DFT results

[HISS] interstitial O near the interface of amorphous Al2O3 on amorphous InGaZnO4, 6.0 Å into the amorphous InGaZnO4 from interface 2, bonded to 2 O at charge +2, bonded to 1 Ga + 3 In + 1 Zn at charge -2 (remark: one site in one model; a metastable level in HSE06; includes a wider rearrangement of the stack; not converged with the cell's size; the same calculation in HSE06 missed its lab check): thermodynamic charge-state transition energy (+2/+1) measured from the valence band top of amorphous InGaZnO4 = 1.92 eV, thermodynamic charge-state transition energy (-1/-2) measured from the valence band top of amorphous InGaZnO4 = 1.63 eV
[one-shot HSE06 on r2SCAN+rVV10 orbitals and geometries] freestanding rutile-type GeO2 (P42/mnm) nanosheet with (101) faces and a thickness of 6 cation layers, (2×1) surface cell, 2 × (O → NH) substitution per face per 46 Å² (remark: not checked against measurements; sensitive to the arrangement of H; the k-mesh can miss a band edge): ionisation energy (mean of both faces) = 7.61 eV, mean electron affinity of the two faces = 4.13 eV, calculated electronic band gap (counting any surface states) = 3.48 eV
[r²SCAN] cubic GaSb [F-43m], (111)[11-2] shear at a constant hydrostatic pressure of 4 GPa, other stress components relaxed, stress and strain relative to the hydrostatic state (remark: on a k-mesh that may miss the band edges): calculated band gap at 17.5% shear strain = 0.00 eV, calculated band gap at 21% shear strain = 0.00 eV, calculated band gap at 24.5% shear strain = 0.00 eV, calculated band gap at 26.3% shear strain = 0.00 eV, calculated band gap at 28% shear strain = 0.00 eV, calculated band gap at 29.8% shear strain = 0.00 eV
[r²SCAN] 2H-MoS2 [P63/mmc], O on S's site next to Ti on Mo's site, 2H polytype, at the measured lattice, charge 0, Cs symmetry, local vibrational mode: the highest of 4: proportion of the vibrational mode's kinetic energy localised on the oxygen of the defect = 0.83, fractional contribution to the mode kinetic energy from a S atom in the neighbourhood of the defect = 0.06, kinetic energy fraction of the mode localized on the larger contributor of the 2 Mo neighbors at 2.04 Å from the defect O = 0.04, squared amplitude of the normalised mass-weighted eigenvector on a Mo atom 2.04 Å from the defect O, smaller of 2 such values = 0.04, fractional contribution to the mode kinetic energy from a Ti neighbour 1.99 Å away from the O of the defect = 0.03, polar angle θ of the displacement relative to c (defect O) = 14 deg
[HSE] anatase TiO2 [I4_1/amd], O-site N next to O-site N (NO–NO), charge -1, spin 1/2, about C1 symmetry, nucleus: N with 3 Ti at 1.87 to 1.92 Å, part of the defect, 2.7 Å from the atom with the most spin (remark: this charge is never the stable one): smallest-magnitude principal value of the ¹⁴N hyperfine tensor = 3.92 MHz, ¹⁴N A-tensor eigenvalue of intermediate magnitude = 3.99 MHz, A(¹⁴N) principal value (largest in magnitude) = 19.7 MHz, core polarisation term of the ¹⁴N isotropic HFCC = -5.45 MHz
[r2SCAN+rVV10//rev-vdW-DF2] reaction Ni(iPr-amd)2* → Ni(iPr-amd)* + iPr-amd* on Ni/Si-terminated NiSi(111) precovered with 3.9 CH3 per nm², 1.54 nm² cell, iPr-amd: N,N'-diisopropylacetamidinate (remark: the same calculation in rev-vdW-DF2 missed its lab check on clean surfaces' barriers; an adsorbed state may be short-lived; the surface itself rearranges; the layer rearranges into a higher form than its reference, and a lower one may exist; a lower path may have been missed): forward barrier Ea,fwd, referenced to the adsorbed reactant = 0.20 eV
[r2SCAN + T-matrix and Boltzmann transport] 4H-SiC [P63mc], Mn on C's site, 4H polytype, quasi-cubic (k) C site, charge +1, 2 unpaired electrons, Mn relaxed off the site, like an interstitial beside a vacancy, no free-carrier scattering, averaged over directions (remark: this method missed its lab check on dopants that give free carriers; the defect's scattering is probably a little low; leaves out scattering by the defect's spin or reorientation): number density of defects degrading the 300 K lattice thermal conductivity by 10% = 2.1e+18 cm^-3, number density of defects degrading the 300 K lattice thermal conductivity by 50% = 4.3e+19 cm^-3
[r2SCAN on r2SCAN+rVV10 geometries] clean (100) surface of germanium with p(2×2) ordering of buckled dimers, C atom (bonded to 2 F and C, and to Ge of the surface; C-F 1.37 Å, C-C 1.50 Å, C-surface Ge 2.05 Å) of intact adsorbed hexafluorobutadiene, adsorption density 0.78 nm⁻²: atoms-in-molecules (AIM) charge on C in the ground state = 0.97 e, final-state Bader charge of C, including the core-hole charge = 0.18 e, Bader electrons gained by the adsorbate upon core-hole creation (overestimates the charge transfer) = 0.50
[HSE06 on r2SCAN geometries] amorphous ternary oxide containing gallium and zinc in a mole ratio of 5 to 1, O atom (bonded to 3 Ga; 3.31 Å from the defect) at an O vacancy (charge +2; the missing O was bonded to 3 Ga; nearest metals Ga at 1.8 Å, Ga at 2.0 Å, Ga at 2.4 Å, Ga at 3.2 Å and Ga at 3.2 Å) (remark: such values missed their lab check; a learned potential made the glass): NQCC C_Q for ¹⁷O = 5.27 MHz
[rev-vdW-DF2] β-Si3N4(0001) functionalized with NH2 at 6.0/nm² and NH at 6.0/nm², band of the antisymmetric Si-N stretch of NH bonded to two Si (one mode per cell) at the reacting site before the step N-H* + Si(nPr)Cl3 → N-Si(nPr)Cl2* + HCl, in-plane cell area of 1.5 nm² (remark: not checked against measurements; less sure, as it couples to atoms that were held): IR band intensity per simulation cell (electric field along the surface normal) = 2.7 km/mol
[BEEF-vdW on rev-vdW-DF2 geometries] bare Pt(111), ordered monolayer of the amine C8H19N (R-NH2 → RNH2*, R = octyl), 4.28 molecules per nm², 2 per cell (remark: not checked against measurements): reaction energy per molecule relative to the uncoated surface and gas-phase molecules (negative = favorable) = -1.06 eV, substrate workfunction (WF) before SAM deposition = 5.92 eV
[RPBE//r2SCAN+rVV10] GaSb(110) surface without adsorbates, neutral Si atom on Sb's site, A = 1.58 nm² per surface cell (remark: r2SCAN+rVV10 missed its lab check): segregation energy from the sixth atomic layer to the top atomic layer, negative if favourable = 0.71 eV, 6th-to-2nd-layer segregation energy, negative when segregation is favoured = 0.06 eV, segregation energy from the 6th to the 3rd atomic layer, negative if favorable = 0.09 eV, E_seg(6→4), negative = favourable = 0.00 eV